Simulation summary

At the PET-OMat-S (machine-learned potential) level, a (010)-oriented orthorhombic FeCrB2 surface (Pmc21, no. 26) (d_slab = 12.2 Å) shows an E_surf of 3.13 J/m^2. According to PBE+D3(BJ), Si substituting for In in InGa3Se4 (P21/m) (1 in 4) (remark: doubtful) has a total spin magnetic moment of the cell of 0.303 μB and a highest spin moment of any atom of 0.026 μB.